formula; space group; case; method; remark; result
4H-silicon carbide; -; O replacing C (OC), quasi-cubic (k) C site, total magnetic moment 1 μB for q = +1 and 0 μB for q = 0, metastable configuration for q = +1; hybrid DFT (HSE06); -; "total mass-weighted distortion ΔQ (+1/0) 4.06 amu^½ Å; max. atomic displacement, +1/0 0.57 Å"
gallium nitride (GaN); -; Sn–vacancy complex (SnGa–VN), overall spin moment 1 μB when the defect charge is +1, 0 μB when it is 0; DFT (r2SCAN); -; "total mass-weighted distortion ΔQ (+1/0) 3.58 amu^½ Å; max. atomic displacement, +1/0 0.24 Å"
zinc-blende SiGe; F-43m; interstitial vanadium (V, which isn't a vacancy), an ordered alloy, net spin 3 μB at charge +2 and 4 μB at charge +1; HISS; -; "total mass-weighted distortion ΔQ (+2/+1) 0.57 amu^½ Å; max. atomic displacement, +2/+1 0.02 Å"
monoclinic hafnium oxide; -; Rh replacing Hf (RhHf), spin state with total moment 1 μB for defect charge -2 and 0 μB for defect charge -3, metastable form of the defect at charge -3; DD-r²SCAN; -; "total mass-weighted distortion ΔQ (-2/-3) 7.77 amu^½ Å; max. atomic displacement, -2/-3 1.02 Å"
β-silicon nitride; -; Se replacing N (SeN), N site with Si coordination number 3 and average bond distance 1.74 Å, supercell moment 1 μB for charge -2, 0 μB for charge -3; DFT (r2SCAN); "it has rearranged away from the named sites; one charge is never the lowest (negative U)"; "total mass-weighted distortion ΔQ (-2/-3) 6.97 amu^½ Å; max. atomic displacement, -2/-3 0.59 Å"
rutile titanium dioxide; -; Ag replacing Ti (AgTi), spin state with total moment 1 μB for defect charge 0 and 0 μB for defect charge -1, metastable form of the defect at charge 0; DD-r²SCAN; "the spin is unsure; depends on the cell's size"; "total mass-weighted distortion ΔQ (0/-1) 1.23 amu^½ Å; max. atomic displacement, 0/-1 0.11 Å"
germanium (Ge); -; substitutional Cr dopant (CrGe), overall spin moment 2 μB when the defect charge is 0, 3 μB when it is -1; DD-r²SCAN; may be a broken-symmetry spin state; "total mass-weighted distortion ΔQ (0/-1) 3.17 amu^½ Å; max. atomic displacement, 0/-1 0.15 Å"
β-gallium oxide; C2/m; Te replacing O (TeO), O site with Ga coordination number 3 and average bond distance 1.91 Å, supercell moment 1 μB for charge +5, 0 μB for charge +4; hybrid DFT (HSE06); "it has rearranged away from the named sites; one charge is never the lowest (negative U); the same atoms are lower as another defect; an unsure charge correction"; "total mass-weighted distortion ΔQ (+5/+4) 4.37 amu^½ Å; max. atomic displacement, +5/+4 0.31 Å"
IGZO (InGaZnO4); P2/m; interstitial Ga (Ga_i), cation-ordered cell, M = 1 μB at charge +2, M = 0 μB at charge +1, metastable structure in charge state +2; HISS; "one charge is never the lowest (negative U); the same atoms are lower as another defect"; "total mass-weighted distortion ΔQ (+2/+1) 1.77 amu^½ Å; max. atomic displacement, +2/+1 0.12 Å"
CuAu-type GaInAs2; -; vacancy on the In sublattice (VIn), overall spin moment 2 μB when the defect charge is -1, 1 μB when it is -2; hybrid DFT (HSE06); -; "total mass-weighted distortion ΔQ (-1/-2) 3.31 amu^½ Å; max. atomic displacement, -1/-2 0.11 Å"
aluminum nitride (AlN); -; Si replacing N (SiN), overall spin moment 1 μB when the defect charge is +4, 2 μB when it is +3; HISS; "it has rearranged away from the named sites; one charge is never the lowest (negative U); an unsure charge correction"; "total mass-weighted distortion ΔQ (+4/+3) 4.71 amu^½ Å; max. atomic displacement, +4/+3 0.73 Å"
corundum (alumina); -; Se replacing O (SeO), spin state with total moment 1 μB for defect charge +3 and 0 μB for defect charge +2, metastable form of the defect at charge +3; hybrid DFT (HSE06); one charge is never the lowest (negative U); "total mass-weighted distortion ΔQ (+3/+2) 2.43 amu^½ Å; max. atomic displacement, +3/+2 0.19 Å"
diamond cubic Si; Fd-3m; interstitial Ge, net spin 1 μB at charge +1 and 0 μB at charge 0, in a metastable form at charge +1; DFT (r2SCAN); one charge is never the lowest (negative U); "total mass-weighted distortion ΔQ (+1/0) 4.92 amu^½ Å; max. atomic displacement, +1/0 0.65 Å"
low quartz (silica); -; Cd replacing Si (CdSi), overall spin moment 1 μB when the defect charge is +1, 0 μB when it is 0; DD-r²SCAN; "it has rearranged away from the named sites; the same atoms are lower as another defect"; "total mass-weighted distortion ΔQ (+1/0) 4.41 amu^½ Å; max. atomic displacement, +1/0 0.36 Å"
m-zirconia; -; Os replacing Zr (OsZr), spin state with total moment 1 μB for defect charge -3 and 0 μB for defect charge -4, metastable form of the defect at charge -3; hybrid DFT (HSE06); one charge is never the lowest (negative U); "total mass-weighted distortion ΔQ (-3/-4) 1.97 amu^½ Å; max. atomic displacement, -3/-4 0.14 Å"
an O vacancy near the interface of SiO2 on 4H-SiC(11-20); -; 1.7 Å into the amorphous SiO2 from interface 2, at a site bonded to 2 Si; hybrid DFT (HSE06); "one site in one model; the defect moves or rebonds away from this site; this method missed its lab check; includes rebonding"; mass-weighted distortion ΔQ (+2/0) 8.3 amu^½ Å